- GdPd3Y2 (P4/mmm): r²SCAN ρ 8.39 g/cm^3, decomposition energy ΔE_d (compound minus competing phases) 40 meV atom⁻¹, cohesive energy 4.95 eV atom⁻¹, D(E_F) 0.57 per eV per atom
- CuGa3S5 (C2): r²SCAN ρ 3.92 g/cm^3, decomposition energy ΔE_d (compound minus competing phases) -4 meV atom⁻¹, cohesive energy 3.79 eV atom⁻¹
- IrSbSm (Pnma), (101) slab: RPBE RPBE-calculated hydrogen adsorption energy ΔE_H* -0.48 eV
- MgGeS3 (Cc): HSE calculated electronic band gap 3.3 eV